According to HSE06 on r²SCAN geometries, an O atom (bonded to 4 In; 3.36 Å from the defect) at interstitial H (charge -1; as H on metal; nearest metals Zn at 1.7 Å, In at 1.9 Å, Zn at 2.2 Å, In at 2.5 Å and Zn at 2.9 Å) in a-In-Zn-O (cation ratio In:Zn = 1:3) (remark: such values missed their lab check; a learned potential made the glass; usually not the lowest form at this charge) has a C_Q(¹⁷O) of 2.20 MHz. According to r²SCAN+rVV10, the band of the antisymmetric Si-O stretch of O bonded to Ga and Si (mixed with the Ga-O stretch of O bonded to Ga and Si; one mode per cell) at the reacting site after the step O-H* + O-SiH3* → (O)2SiH2* + H2 (earlier: SiH3(NiPr2) binds at O-H and loses NiPr2 as HNiPr2) on amorphous InGaZnO4 with 6.9 OH per nm² (1.2 nm² cell) (remark: one small patch, and a learned potential made the glass; the product may have lower forms) has a bond length averaged over the stretching bonds of 1.630 Å, a bond-parallel Cartesian force constant k_∥ between the two bonded atoms of 26.1 eV/Å² and a contribution of the assigned motion to the band of 56 %. According to ωB97M(2) with measured sublimation enthalpies and rev-vdW-DF2's formation energy of the solid, the reaction TiCpCl3(g) + 7 SiH3Cl(g) → TiSi2(s) + 5 SiCl2(g) + 5/2 C2H2(g) + 21/2 H2(g) (remark: the same calculation in ωB97M-V missed its lab check) has a reaction enthalpy ΔH at T = 298 K of 12.14 eV. According to ωB97X-D3(BJ), the reactant complex of the gas-phase protolysis VCl4 + N2H4 → V(NH2NH)Cl3 + HCl (doublet) has a distance between the V and Cl atoms whose bond is broken in the reaction of 2.17 Å, a Mayer bond order of the reaction's scissile V–Cl bond of 1.07, a distance between the H and N atoms whose bond is broken in the reaction of 1.02 Å, a Mayer bond order of the reaction's scissile H–N bond of 0.98, a r_V–N (bond formed during the reaction) of 2.19 Å and a MBO(V–N) for the bond formed during the reaction of 0.54. According to r²SCAN, cleavage on the (001) plane of PdSi [Pnma] (MnP-type structure, axes b < a < c, cut between atomic planes 0.89 Å apart, with Si outermost on both sides) has a rigid-body separation energy E_sep at a crack opening of 0.15 Å of 0.114 J/m², a rigid-body separation energy E_sep at a crack opening of 0.3 Å of 0.377 J/m², a rigid-body separation energy E_sep at a crack opening of 0.45 Å of 0.715 J/m², a rigid-body separation energy E_sep at a crack opening of 0.55 Å of 0.955 J/m², a rigid-body separation energy E_sep at a crack opening of 0.6 Å of 1.075 J/m² and a rigid-body separation energy E_sep at a crack opening of 0.8 Å of 1.541 J/m². According to G0W0@ωB97X-D3(BJ)//ωB97X-D3(BJ), gaseous MoO2Cl(OH) (name: chloro(hydroxo)dioxomolybdenum) (remark: not checked against measurements) has a binding energy of occupied level 13, counted from the highest, with levels of like energy grouped of 31.8 eV. According to optB88-vdW//rev-vdW-DF2, the reaction N2O* → N2* + O* on Ru(0001) precovered with 2.5 acac per nm² (1.59 nm² cell, acac: acetylacetonate) (remark: the same calculation in rev-vdW-DF2 missed its lab check on clean surfaces' barriers) has a reaction barrier measured from the adsorbed reactant of 0.08 eV, a reverse barrier height, E_b,rev, from products at infinite separation on the surface of 2.82 eV and a transition-state energy relative to the gas-phase reactant of -1.33 eV. At the r²SCAN level, a Ca-on-Hf substitution complexed with a S-on-O substitution in monoclinic hafnia [#14] (charge 0, on the O site with 3 Hf at 2.04 to 2.14 Å, atom: O with 1 S at 1.70 Å, 2 Hf at 2.11 to 2.44 Å and 1 Ca at 2.24 Å, 1.7 Å from the defect) shows an O Bader charge q (ground state) of -1.19 e and a shift in the QTAIM atomic charge of O from its value in the defect-free crystal of 0.10 e. According to ωB97M-V/SMD//B3LYP-D4, aqueous-phase scission of the silicon–oxygen bond in Si(OH)F2-OSiH3 (a molecular model for SiO2) by HF (6 additional explicit H₂O, etchant at 1 mol L⁻¹, associative reaction path) (remark: this method missed its lab check) has a gas-phase electronic contribution to the activation free energy at 25 °C of -42.9 kJ/mol, a ΔΔG‡_solv (continuum model, 25 °C) of 19.4 kJ/mol, a ZPE contribution to ΔG‡ at 25 °C of 8.9 kJ/mol, a thermal enthalpy component of the free energy barrier at 25 °C of 2.4 kJ/mol and a −TΔ‡S (25 °C) of 47.8 kJ/mol. According to r²SCAN+rVV10, interstitial K in MgZnSe2 [P-4m2] (an ordered alloy) (remark: the guest may have taken a host atom's site; this charge state isn't settled) has a potassium Bader net charge at a total defect charge of -1 of 0.74 e. At the HSE level, missing O atom with H added, near the boundary of amorphous HfO2 on amorphous InGaZn4O7 (z = 0.6 Å into amorphous InGaZn4O7, with z = 0 at interface 1) (remark: one site in one model; the defect moves or rebonds away from this site; a lower state of another sort isn't counted; a lower structure may be missing; the passivant doesn't stay bonded at the defect; includes a wider rearrangement of the stack; its depth differs with its charge; not checked against measurements) shows a detachment energy of hydrogen as a free atom, with the charge state staying at +2 of 1.09 eV. At the GGA-PBEsol level, Ar solute at the bcc Mo Σ5 (001) twist grain boundary (1 solute atom per 0.99 nm²) (remark: only its sign in r2SCAN was checked against measurements) shows a solute-induced change in the work of separation per solute atom in the Rice-Wang model, solute staying where cleavage leaves it (negative = embrittling) of -6.10 eV. At the r²SCAN level, an O atom (bonded to 2 In and 1 Ga; 3.95 Å from the defect) at an O vacancy holding one H (charge -1; as H on metal; the missing O was bonded to 1 In and 2 Ga; nearest metals Ga at 2.0 Å, Ga at 2.2 Å, In at 2.3 Å, In at 2.8 Å and In at 3.5 Å) in a-In-Ga-O (cation ratio In:Ga = 1:1) (remark: such values missed their lab check; a learned potential made the glass; metals trap two of the electrons, and in HSE06 such forms are almost never as stable as charge +1; includes a lasting rearrangement of the glass) shows a C_Q(¹⁷O) of 5.26 MHz and an electric-field-gradient (EFG) asymmetry η of 0.22. At the r²SCAN with half a core hole level, an O atom (neighbours Ga at 1.87 Å (which has 4 O), In at 2.08 Å (5 O), Zn at 2.08 Å (5 O), In at 2.20 Å (6 O)) in amorphous InGaZnO_x (In/Ga/Zn molar ratio 3/2/1) (quenched structure 8, no defects, broadening of 1 eV, energy axis shifted so the ZnO peak matches experiment) (remark: not checked against measurements; a learned potential made the glass) shows an O K-edge XAS peak cross-section (1st of 4 peaks) of 0.75 Mb, a cross section at the 2nd of 4 maxima in the O K-edge NEXAFS of 1.14 Mb, a σ_abs at the 3rd of 4 O K-edge peaks of 1.12 Mb and an O K-edge XAS peak cross-section (peak 4 of 4) of 0.61 Mb. According to transition-state theory on r²SCAN+rVV10, an isolated Co adatom on Cu(100) under 3% biaxial compressive strain (remark: not checked against measurements) has a hop frequency per pathway in the easiest direction at 25 °C of 1300 s⁻¹, a hop frequency per pathway in the easiest direction at 100 °C of 100000 s⁻¹, a hop frequency per pathway in the easiest direction at 250 °C of 1.5e+07 s⁻¹ and a hop frequency per pathway in the easiest direction at 400 °C of 2.3e+08 s⁻¹. According to r²SCAN+rVV10, Pca2₁ Hf0.5Zr0.5O2 with 12.5% La on cation sites, compensated by vacancies on 3.12% of O sites ((001)-oriented film at 0% biaxial strain, single Hf14Zr14La4O62 special quasirandom structure, lowest unconstrained polarization-switching path found for 32 formula units) (remark: not checked against measurements; the saddle is unconfirmed) has a polarization reversal barrier of 69.1 meV per formula unit.